amorphous Al2O3 on amorphous In3GaZn2O8, interface 1
functional: HSE06
remark: one small model of the interface; this method missed its lab check
valence band offset, EV(a-In3GaZn2O8) − EV(a-Al2O3): -0.17 eV
electron barrier height from the amorphous In3GaZn2O8 CBM to the amorphous Al2O3 CBM: 3.35 eV

the 180° domain wall on (10-10) in wurtzite Al0.667Mg0.167Zr0.167N, the zigzag inversion boundary IDB*, one random arrangement of 216 sites
functional: HSE06 on r2SCAN+rVV10 geometries
remark: not checked against measurements
domain wall energy density: 159 mJ/m²
mean barrier for sideways motion of the flat domain wall by one step: 299 mJ/m²